Computed values

## C vacancy with added 3 H near the interface of nitrided SiO2 on the polar faces of 4H-SiC, interface 1 of nitrided SiO2 on Si-face 4H-SiC (0001), 3.8 Å into the 4H-SiC
HISS results
remark: one site in one model; one charge is only metastable; the same calculation in HSE06 missed its lab check
transition level above valence band of 4H-SiC (+2/+1): -0.78 eV

## β-Si3N4 (P63/m), Mg atom occupying a Si lattice site paired with a Si antisite on the N site, charge -1, C1 symmetry, local vibrational mode: the highest of 6, mostly of atoms other than the defect's Mg
r²SCAN results
remark: the structure may be metastable in r2SCAN
isotope shift of the harmonic wavenumber (¹⁵N in place of ¹⁴N at an N 1.94 Å from the defect's Mg): -27.5 cm-1

## 4H-SiC, C antisite on the Si site paired with a Mg atom occupying a Si lattice site, 4H polytype, charge +1, spin 3/2, on the hexagonal site of Si and the quasi-cubic site of Si, about Cs symmetry, nucleus: Si with 4 C at 1.87 to 1.88 Å, 1.87 Å from the atom with the most spin
HSE06 results
remark: the isotropic part lacks core polarization
isotropic ²⁹Si hyperfine coupling a: 10.4 MHz
axial ²⁹Si hyperfine coupling b (A∥ = a + 2b): 0.24 MHz

## Ru1 Si1 (Pm-3m), Ga in an interstitial position
optB86b-vdW on r2SCAN geometries results
remark: not checked against measurements; it pushes an atom of Si off its site
solution energy (against bulk Ga): 6.22 eV

## the reactant complex of the gas-phase addition Ta((CH3)3CN)(N(CH3)2)3 + HCl → Ta((CH3)3CNH)(N(CH3)2)3Cl, singlet
ωB97X-D3(BJ) results
entropy at 298 K and 1 bar relative to the separated reactants: -119.2 J/(mol K)
total Hirshfeld charge on the first reactant's atoms: 0.18 e

## single Al adatom at a square-microfacet (A-type) step on the Zr(0001) surface
transition-state theory on PBEsol results
remark: the same calculation in r2SCAN+rVV10 missed its lab check on barriers; the prefactor is assumed, and may be tenfold off; only a scale, as the barrier is under 3 kT
rate per path of descending the step by exchange (250 °C): 3.6e+11 s⁻¹
rate per path of descending the step by exchange (400 °C): 6.1e+11 s⁻¹

## CuAu-type In0.5Ga0.5As, Ag atom occupying a Ga lattice site, In and Ga in alternate (001) planes (the real alloy is mostly random), charge -2, atom: Ga with 4 As at 2.41 to 2.50 Å, 4.2 Å from the defect
r2SCAN ΔSCF results
remark: such values missed their lab check, which had only other elements; one k-point can split like atoms by about 0.3 eV
core-level Ga 2p binding-energy shift (relative to the perfect crystal): -0.55 eV
initial-state part of the Ga 2p shift (relative to the perfect crystal): -0.53 eV
final-state (screening) part of the Ga 2p shift (relative to the perfect crystal): -0.02 eV

## amorphous phase of InGaZnO4 (270 K/ps quench), O atom (bonded to 3 In and 1 Ga; 2.92 Å from the defect) at interstitial H (charge +1; as a hydroxyl; nearest metals Ga at 2.4 Å, Zn at 2.5 Å, Ga at 3.2 Å, Ga at 3.3 Å and In at 3.4 Å)
r²SCAN results
remark: such values missed their lab check; a learned potential made the glass
quadrupole coupling C_Q of ¹⁷O: 2.63 MHz
field-gradient asymmetry η: 0.77

## CoSi2 (Fm-3m), added B atom, having taken the site of one Co, which it pushed off
r²SCAN results
remark: not checked against measurements; probably only metastable against splitting into two defects
formation energy relative to that of B's most stable site (extreme Co-rich limit, where a native defect costs no energy): 0.64 eV
formation energy relative to that of B's most stable site (extreme Si-rich limit, where a native defect costs no energy): 1.58 eV
formation energy relative to that of B's most stable site (chemical potentials midway between their two extremes): 1.11 eV

## glassy Si2N2O, reaction Si-N + H2S → Si-SH + H-N of one molecule with one Si-N bond, attack at Si bearing 1 O and 3 N, one 1.75 Å bond chosen as representative, leaving N attached to 3 Si with its other bonds 87° and 134° from it
PBE0-D3(BJ) on r2SCAN+rVV10 geometries results
remark: a learned potential made the glass; the attacked bond doesn't fully break
computed gap of the cell at Γ (at the transition state): 5.65 eV
computed gap of the cell at Γ (in the product): 5.40 eV

## Ia-3 In2O3 with 4.8×10²⁰ Pb atoms/cm³ occupying 1.56% of the In positions, uncharged dopants in a regular array, each next to 6 oxygen atoms, r2SCAN lattice as before doping, point symmetry 2 at the dopant, SOC ignored
TASK on r2SCAN geometries results
remark: not checked against measurements; another form is close in energy, and other methods may prefer it; its carriers are neither clearly free nor bound
shift of the valence band edge on doping (aligned at the host's cores): -0.013 eV
spectral weight kept by the valence band edge: 100 %
share of the valence band edge on Pb: 0.0 %

## near-interface V_O, amorphous SiO2 on 1L MoS2, 4.5 Å into the amorphous SiO2 from interface 1, total charge 0, reaction: Si-Si + H2 → Si-H + H-Si
HISS results
remark: one path at one site in one model; may include a change elsewhere in the stack; not checked against measurements
energy of the initial state relative to the neutral site alone and H2 in the gas: -0.02 eV
energy of the transition state relative to the neutral site alone and H2 in the gas: 2.85 eV
energy of the final state relative to the neutral site alone and H2 in the gas: -0.28 eV

## dissociative electron attachment to BCl2(hexafluoroacetylacetonate) in the gas phase, giving BCl2 + the hexafluoroacetylacetonate anion, hfac: hexafluoroacetylacetonato
ωB97M-V//ωB97X-D3(BJ) results
remark: not checked against measurements
thermochemical threshold energy at 0 K: 1.56 eV

## reaction of the SiGe model cluster Ge(OH)3-SiH3 with OH⁻ and N(CH3)4⁺ in water that breaks the Ge–Si bond, reactants plus 3 explicit H2O, preformed etchant complex conc. 1 M, associative mechanism
r2SCAN-D4/SMD//B3LYP-D4 results
remark: this method missed its lab check
Gibbs energy of the product complex relative to the separated reactants (25 °C): -31.2 kJ/mol

## wurtzite AlN (P63mc), Y on Al's site next to interstitial H, charge -1, Cs symmetry, local vibrational mode: the 2nd highest of 3
r²SCAN results
harmonic wavenumber: 1531 cm-1
harmonic wavenumber (D in place of the defect's H): 1105 cm-1

## reconstructed OH-terminated amorphous Al2O3 surface after OH-to-F exchange at 5.4 nm⁻², recoil ejection of AlF from the surface, one trajectory at a recoil energy of 21.57 eV, collective outward-normal kick to AlF including bridging ligands, 3 Al-O and 1 F-Al surface bonds, Al 2.24 Å below the highest atom, 1.11 nm² cell, 0 K
r2SCAN molecular dynamics results
remark: a learned potential made the glass
angle of its flight from the normal (as the AlFO comes clear): 52 degrees
kinetic energy of its lateral motion (as the AlFO comes clear): 0.76 eV
kinetic energy of its rotation and vibration (as the AlFO comes clear): 2.67 eV
kinetic energy of the slab (as the AlFO comes clear): 3.68 eV
largest displacement in the slab (as the AlFO comes clear): 0.71 Å